Crystal  Symmetry  Functional  Result
Sm2Pd2In  P4/mbm  r2SCAN  electron-phonon resistivity at 300 K 39.0 μΩ cm
rhodium diselenide  Pnma  PBEsol  a-axis plasma energy 1.5 eV; ħω_p,b 1.7 eV; Drude plasma energy ħω_p in the c direction 1.7 eV